Simulation summary

Task: estimate the PBE0-D3(BJ)/SMD//B3LYP-D4 with 12 explicit outer waters result for the aqueous equilibrium [Ni(C2H7NO)(H2O)4]²⁺ + C2H7NO ⇌ [Ni(C2H7NO)2(H2O)2]²⁺ + 2 H2O (ligand, in any protonation state: ethanolamine) (remark: the same calculation in ωB97M-V/SMD missed its lab check; the method's mean absolute error on like measurements is 2.2 log units).
Answer: common logarithm of the equilibrium binding constant at 25 °C 3.6

Q: What does scalar-relativistic ωB97M-V give for an isolated system of one neutral palladium atom and one neutral lead atom (lowest electronic state found, spin-unrestricted) (remark: unlike r2SCAN's)?
A: The net number of unpaired electrons at 0.6 Å is 2.

Task: estimate the B3LYP-D4/C-PCM result for the second transition state in the aqueous cleavage of the Al-O bond of Al(OH)F(H2O)-OAl(OH)2(H2O) (a cluster model of Al2O3) by H3PO4 (3 further explicit waters, etchant at 1 mol/L, a path on which the metal first binds the new group; at this point: Al-O breaks and H transfer).
Answer: aluminum–oxygen separation along the bond to the leaving group 2.562 angstrom and magnitude of the imaginary wavenumber 102 cm-1

Task: estimate the transition-state theory on r2SCAN+rVV10 result for the reaction MoO2Cl2 → MoOCl2* + O* on clean CoSi2(111) terminated by a Si-Co-Si trilayer (1.10 nm² cell, gas at 10 Pa) (remark: this method missed its lab check on sticking probabilities; a higher saddle may lie on the way; other bonds change too; the adsorbed molecule has a nearly broken bond; the product can fall back, so it assumes a further step that takes 1 s; with estimated vibrations).
Answer: common logarithm of the net per-site reaction rate in s⁻¹ at 150 °C, competition from other reactions ignored -6.1, common logarithm of the net per-site reaction rate in s⁻¹ at 250 °C, competition from other reactions ignored -5.0, common logarithm of the net per-site reaction rate in s⁻¹ at 350 °C, competition from other reactions ignored -4.2 and common logarithm of the net per-site reaction rate in s⁻¹ at 450 °C, competition from other reactions ignored -3.6

Q: What does LAK on r2SCAN geometries give for an In atom (neighbours O at 2.05, 2.07, 2.10 and 2.20 Å; nearest metal Ga at 2.98 Å; 2.12 Å from the defect) at an O vacancy (charge +1; the missing O was bonded to 2 In, 1 Ga and 1 Zn; nearest metals Ga at 1.6 Å, Zn at 2.0 Å, In at 2.1 Å, In at 2.5 Å and Zn at 3.3 Å) in amorphous InGaZnO4 (cooled at 3 K/ps) (remark: not checked against measurements; a learned potential made the glass; the isotropic part lacks core polarization; this form is never the stable one in HSE06)?
A: The isotropic part of the ¹¹⁵In hyperfine tensor is 313 MHz, the ¹¹⁵In hyperfine interaction along the principal axis of weakest coupling is 276 MHz, the second-strongest principal hyperfine coupling to the indium-115 nucleus is 279 MHz and the strongest principal hyperfine coupling to the indium-115 nucleus is 384 MHz.

Task: estimate the HSE result for a Si atom (bonded to 5 O at 1.65 to 1.83 Å; 1.8 Å from the defect's centre; 4.7 Å into the amorphous SiO2 from the interface) at an O dangling bond (backed by one Si) (charge -1; 5.8 Å into the amorphous SiO2 from the interface) in a stack of SiO2-covered Si(110) (remark: one small model of the interface; atoms move off their sites).
Answer: ground-state IAO charge of Si 1.79 e

Q: What does optB88-vdW//rev-vdW-DF2 give for cyclo-C(CH3)CH2CH2CHCH adsorbed on Pt(111) (remark: the same calculation in rev-vdW-DF2 missed its lab check)?
A: The formation energy referenced to gas-phase CH4 and H2 is 3.89 eV.

Q: What does a mean-field microkinetic model on optB88-vdW//rev-vdW-DF2 (worse than guessing on published processes) give for thermal ALD of NiSi2 on Si-terminated NiSi2(111) from NiCp(NO), then SiH2I2 (doses: 10 Pa for 2 s then 100 Pa for 10 s, with 5 s purges) (remark: this model missed its lab check; growth from the precursor alone may be false; the model has no sink for the precursor's carbon, so any that stays limits growth; some by-products' volatility is assumed; saturation is unsure, as dense layers rebuild the surface; no growth of NiSi2, with solid Si3N4 favoured; that may be false, as this functional puts deposition too far uphill)?
A: The net Ni deposition per ALD cycle at 100 °C is 0.00 atoms/nm² and the net Si deposition per ALD cycle at 100 °C is 0.00 atoms/nm².

Task: estimate the ωB97M-V//r2SCAN+rVV10 result for GaMe3 adsorbed on bare rutile SnO2(110) (coverage 0.78 per nm², intact) (remark: not checked against measurements; depends on the slab's thickness; at best metastable, as a reacted form is lower in r2SCAN+rVV10).
Answer: adsorption energy, defined as E(adsorbate/surface) − E(surface) − E(free adsorbate) -1.28 eV

Q: What does HSE give for Cl on C's site next to interstitial H in 4H-SiC in P63mc (4H polytype, charge +1, spin 1/2, on the quasi-cubic site of C, about C1 symmetry, nucleus: Si with 4 C at 1.87 to 1.90 Å, 3.31 Å from the atom with the most spin) (remark: the isotropic part lacks core polarization)?
A: The weakest principal silicon-29 hyperfine coupling is -58.7 MHz, the median-magnitude eigenvalue of A(²⁹Si) is -58.8 MHz and the largest-magnitude principal component of A(²⁹Si) is -66.5 MHz.

Task: estimate the r2SCAN+rVV10 on rev-vdW-DF2 geometries result for an ordered monolayer of the thiol C18H38S (R-SH → RS* + ½ H2, R = octadecyl) on bare Ir(111) surface (5.24 molecules per nm², 1 per cell) (remark: this kind of calculation missed its lab check; such changes were mostly too negative).
Answer: work function change upon coating -2.32 eV

Q: What does ωB97M(2) with measured sublimation enthalpies give for Rh deposition via RhF6(g) + 3/4 Si2H6(g) → Rh(s) + 3/2 SiF4(g) + 9/4 H2(g) (remark: the same calculation in ωB97M-V missed its lab check)?
A: The change in enthalpy on reaction, ΔH, at 298 K is -17.90 eV.

Task: estimate the r²SCAN result for ruthenium in place of an nickel atom in amorphous Ni50Ta50 (mean over sites) (remark: a learned potential made the glass).
Answer: Bader effective charge of Ru, positive for electron loss -1.11 e, volume assigned to ruthenium by Bader partitioning of the charge density 17.4 Å³, magnetic moment per Ru atom 0.0 Bohr magnetons and shortest Ru–X distance (X = any atom) 2.46 angstrom

Q: What does r2SCAN + Landauer transport give for the Σ9 (114)[1-10] symmetric tilt grain boundary in rock-salt TiC (remark: this method missed its lab check on pure metals' clean boundaries)?
A: The area-specific resistance is 7.54 fΩ m², the average probability of electron reflection is 70.5 % and the G/A (Landauer) is 0.09355 ×10¹⁵ S/m².

Q: What does ωB97M(2)//PBE0-D3(BJ) give for the gas-phase reaction MgCp2(C2H4) → MgCp2 + C2H4 (remark: not checked against measurements; a ligand is only loosely held)?
A: The BDE_298 is 4.1 kJ mol⁻¹.

Task: estimate the transition-state theory on rev-vdW-DF2//r2SCAN+rVV10 result for bis(tert-butylimido)bis(dimethylamido)molybdenum adsorbed on clean (001) surface of C54-type TiSi2 (1.57 nm² cell, gas at 10 Pa) (remark: not checked against measurements; includes a rearrangement of the surface; the adsorbed molecule has a nearly broken bond; the slab has a lower form).
Answer: log10 of the equilibrium fractional coverage by the intact molecule at 250 °C, ignoring reactions 0.0